Q: What does transition-state theory on optB88-vdW//r2SCAN+rVV10 give for the reaction O-H* + Mo(cht)(CO)3 → O-Mo(CO)3(cht·H)* (Mo(cht)(CO)3 = tricarbonyl(cycloheptatriene)molybdenum) on amorphous HfO2 with 6.7 OH/nm² (A = 1.19 nm², P = 10 Pa) (remark: r2SCAN+rVV10 missed its lab check on sticking probabilities; a higher saddle may lie on the way; a lower path may exist; one patch of a glass that a learned potential made; the product can fall back, so it assumes a further step that takes 1 s; with estimated vibrations)?
A: The log10 of the net turnover frequency in s⁻¹ at 150 °C, neglecting competing reactions is -8.2, the log10 of the net turnover frequency in s⁻¹ at 250 °C, neglecting competing reactions is -9.5, the log10 of the net turnover frequency in s⁻¹ at 350 °C, neglecting competing reactions is -10.5 and the log10 of the net turnover frequency in s⁻¹ at 450 °C, neglecting competing reactions is -11.3.